Simulation summary

According to r2SCAN+rVV10, the reaction Mo(PhEt)2 → Mo(PhEt)* + PhEt (Mo(PhEt)2 = bis(ethylbenzene)molybdenum) on bare amorphous HfO2 (1.19 nm² cell) (remark: this method missed its lab check on barriers; a higher saddle may lie on the way; a lower path may exist; an unconfirmed saddle; one patch of a glass that a learned potential made) has an apparent activation energy relative to the separated reactants of 0.11 eV.